DFT results

crystal & symmetry & method & remark & result \\
\hline
monoclinic InSeF & C2/m & r2SCAN+rVV10 & no self-trapped carrier was found & STH binding energy 0.00 eV \\
rhombohedral Ba3V2O8 & R-3m & DFT (r2SCAN) & - & STH binding energy 0.67 eV; position of the hole polaron level relative to the valence band edge 2.05 eV \\
orthorhombic RbGa3O5 & P2_12_12_1 & DFT (r2SCAN) & - & STH binding energy 0.83 eV; position of the hole polaron level relative to the valence band edge 2.02 eV \\
tetragonal LiTaWO6 & P4_2nm & DFT (r2SCAN) & - & STH binding energy 0.59 eV; position of the hole polaron level relative to the valence band edge 1.64 eV \\
KBaSnTaO6 & F-43m & DFT (r2SCAN) & - & STH binding energy 0.39 eV; position of the hole polaron level relative to the valence band edge 1.38 eV \\
monoclinic K3Zn2(OH)2F5 & C2 & DFT (r2SCAN) & - & STH binding energy 1.09 eV; position of the hole polaron level relative to the valence band edge 3.26 eV \\
monoclinic RaSi3O7 & P2_1 & DFT (r2SCAN) & - & STH binding energy 1.13 eV; position of the hole polaron level relative to the valence band edge 2.62 eV \\
cubic Ba2AlTaO6 & Fm-3m & DFT (r2SCAN) & - & STH binding energy 0.31 eV; position of the hole polaron level relative to the valence band edge 1.21 eV \\
hexagonal Si12B13O24N13 & P-6 & r2SCAN+rVV10 & no self-trapped carrier was found & STH binding energy 0.00 eV \\
orthorhombic AlCl2 & Pnna & r2SCAN+rVV10 & - & STH binding energy 1.52 eV; position of the hole polaron level relative to the valence band edge 3.15 eV \\
K2MgS2 & Ibam & DFT (r2SCAN) & - & STH binding energy 0.29 eV; position of the hole polaron level relative to the valence band edge 1.09 eV \\
Ge2WO2F6 & Pc & r2SCAN+rVV10 & - & STH binding energy 1.39 eV; position of the hole polaron level relative to the valence band edge 3.05 eV \\